Calculated properties

According to PBE, Sb2O2Te (R3m) has a CBM effective mass of 0.33 m₀. At the PBEsol level, Sr2HfSnO6 (P4/mmm) shows a CBM effective mass of 0.32 m₀. According to PBEsol, Hf2ZrTiO8 (C222) (+1.5% biaxial strain in the (001) plane, other dimensions held) has a CBM effective mass of 0.91 m₀. At the PBEsol level, ScInAlN3 (Cm) (-3.6% biaxial strain in the (001) plane) (remark: doubtful) shows a CBM effective mass of 0.48 m₀. At the PBE level, ZnCdSe2 (P3m1) (+3.6% biaxial strain in the (0001) plane, other dimensions held) shows a CBM effective mass of 0.06 m₀. According to PBE, Ti3SiO8 (C2/m) (on the lattice of Sn3SiO8) (remark: doubtful) has a CBM effective mass of 1.11 m₀. According to PBEsol, GaAl2BAs4 (Cm) (remark: doubtful: the gap is so narrow that the bands may be inverted) has a CBM effective mass of 0.22 m₀. At the PBEsol level, Si5Ge3 (P-43m) (at 2 GPa) shows a CBM effective mass of 0.30 m₀.